DFT results

[DFT (r2SCAN)] Si-site P complexed with H in the vicinity of the Si(001)–Si4O5N2 interface, 7.7 Å from interface 1 on the Si side (remark: one site in one model; its depth differs with its charge; not checked against measurements): BE w.r.t. interstitial H at 5.5 Å into Si (BE > 0 if bound, EF = E_VBM of Si) = -0.40 eV